Computed values

[DFT-r2SCAN] tetragonal CaNiC (#131): lowest zone-centre optic mode frequency (negative when imaginary) = 76.42 cm^-1